Task: estimate the r2SCAN+rVV10 result for a surface Ti atom (bonded to 3 N, and to 3 O of the adsorbate; 0.1 Å above the adsorbate-free surface's top heavy atom) beside reacted RuO4 (split into Ru (on Ti) and 4 × O (on Ti)) on bare TiN(111), ending in Ti (coverage 1.08 per nm²) (remark: other products may be lower).
Answer: smallest bond length d(Ti–N) 2.14 angstrom, largest bonded Ti–N distance 2.15 angstrom, d$_{min}$(Ti_surf–O_ads) 1.96 angstrom and maximum Ti–O bond distance to the adsorbate 1.99 angstrom